DFT results

Crystal	Symmetry	System	Functional	Remark	Result
HfZrO4	Pc	Sc on Hf's site next to interstitial H, polar orthorhombic phase, Hf and Zr in alternate (001) planes, charge +1, spin 1/2, about C1 symmetry, nucleus: Zr with 7 O at 2.02 to 2.28 Å, 2.28 Å from the atom with the most spin	DD-PBE0 on HSE06 geometries	-	⁹¹Zr nuclear quadrupole coupling constant (NQCC) -35.2 MHz; net unpaired spin inside the atomic Voronoi polyhedron -0.009 electrons
monoclinic zirconium(IV) oxide	P21/c	Mo substitutional on Zr, charge 0, spin 1, about C1 symmetry, nucleus: Zr with 7 O at 2.05 to 2.28 Å, 3.43 Å from the atom with the most spin	PBEsol on HSE06 geometries	not checked against measurements	⁹¹Zr nuclear quadrupole coupling constant (NQCC) -20.7 MHz